DFT results

When a neutral S vacancy in Cu4TeS3 [Pmn21] is calculated with r2SCAN, the net moment change per monovacancy (ΔM_vac) is 0.00 Bohr magnetons.

When a neutral tellurium-site vacancy in AgIn₃As₂Te₂ [P-4m2, no. 115] is calculated with r²SCAN+rVV10, the net moment change per monovacancy (ΔM_vac) is 0.00 Bohr magnetons.